Within r2SCAN meta-GGA, CaLa3In12 (P4/mmm) is found to have an unscreened Drude plasma energy of 5.34 eV, a lowest of the three principal unscreened plasma energies of 5.04 eV, a lowest plasmon energy ħω_pl of 11.70 eV, a plasmonic quality factor −ε1/ε2 at 633 nm of 1.0, a total solar absorptance of an opaque surface of 26 % and a visible transmittance T_vis at a film thickness of 10 nm of 22 %. Within r2SCAN meta-GGA, Mg3Zn5 (Cmmm) is found to have an unscreened Drude plasma energy of 8.41 eV, a lowest of the three principal unscreened plasma energies of 8.12 eV, a lowest plasmon energy ħω_pl of 11.95 eV, a plasmonic quality factor −ε1/ε2 at 633 nm of 1.8, a total solar absorptance of an opaque surface of 12 % and a visible transmittance T_vis at a film thickness of 10 nm of 15 %.